Formula & Space group & Case & Method & Remark & Surface energy [J/m²] & experimental value \\
\hline
(010) MnNiP surface & Pnma & 3.4 Å thick film & PET-OMat-S (machine-learned potential) & - & 1.67 & - \\
(001) Mg3Ru2 surface & P4132 & 5.2 Å thick film & LDA & doubtful: it includes the strain energy of another functional's geometry & 1.78 & - \\
(100) NiPd surface & Pmmn & 8.1 Å thick film & GGA-PBE & - & 1.77 & - \\
NbW2Mo & Cmm2 & (010) surface, 9.0 Å film & r²SCAN & doubtful: it includes the strain energy of another functional's geometry & 3.07 & - \\
(100) AlF4K surface & I-4m2 & 11.0 Å thick film & LDA & doubtful: it includes the strain energy of another functional's geometry & 0.24 & - \\
corundum-type In2O3 & R-3c & (10-11) surface, 4.6 Å film & SevenNet-0 (machine-learned potential) & - & 0.96 & - \\
InAlPSb & R3m & (11-20) surface, 4.3 Å film & r²SCAN & - & 0.53 & - \\
(100) In5P2Sb3 surface & Imm2 & 6.6 Å thick film & GGA-PBEsol & - & 0.52 & - \\
(10-10) PtRh surface & R-3m & 3.9 Å thick film & GGA-PBEsol & - & 2.43 & - \\
AgCoO2 & R-3m & (11-20) surface, 5.7 Å film & LDA & doubtful: it includes the strain energy of another functional's geometry & 1.78 & - \\
(001) scheelite-type AgO4Re surface & - & 5.8 Å thick film & GGA-PBE & - & 0.13 & - \\
(111) gamma-FeSi2 surface & - & 12.4 Å thick film & GGA-PBE & - & 1.32 & - \\
(10-10) OZn surface & - & 5.6 Å thick film & PBE+D3(BJ)+U & doubtful: it includes the strain energy of another functional's geometry & 1.14 & - \\
rhombohedral LaGaO3 & R-3c & (11-20) surface, 5.6 Å film & PET-OMat-S (machine-learned potential) & - & 0.75 & - \\
(001) cubic PdSe2 surface & - & 9.3 Å thick film & GGA-PBE & - & 0.21 & - \\
(010) IIn surface & Cmcm & 18.6 Å thick film & LDA (VWN) & doubtful: it includes the strain energy of another functional's geometry & 0.16 & - \\
(110) L10 NiZn surface & P4/mmm & 7.7 Å thick film & GGA-PBE & - & 1.61 & - \\
(111) Fe surface & Fm-3m & 5.9 Å thick film & EAM (force field) & - & 1.43 & Fe (phase not stated): mean surface energy = 1.95 J/m² (crystal-vapor) \\
(100) AlSi2Y2 surface & Immm & 10.2 Å thick film & GGA-PBEsol & doubtful: it includes the strain energy of another functional's geometry & 1.64 & - \\
(100) FeB-type HfSi surface & - & 13.6 Å thick film & SevenNet-0 (machine-learned potential) & - & 2.30 & - \\
SrHfO3 & Pnma & (001) surface, 8.6 Å film & GGA-PBEsol & - & 1.35 & - \\
(11-20) MgS5Zn4 surface & R3m & 5.8 Å thick film & PET-OMat-S (machine-learned potential) & - & 0.45 & - \\
(11-20) AsGaILi surface & R3m & 12.4 Å thick film & r²SCAN & doubtful: it includes the strain energy of another functional's geometry & 0.39 & - \\
Mo & Im-3m & (111) surface, 6.3 Å film & GGA-PBEsol & - & 3.47 & Mo (Im-3m): mean surface energy = 1.96 J/m² (solid at melting point) \\